Computed values

clean GaAs(110), reaction Ga(CH3)3(g) → Ga(CH3)2* + CH3* (dissociative adsorption; Ga(CH3)2 goes to the As atom and CH3 to the In atom) at two bonded surface atoms (bare In and bare As), 1.35 nm² cell by r²SCAN+rVV10 => length of the new Ga-As bond in the product 2.42 Å, length of the new C-In bond in the product 2.17 Å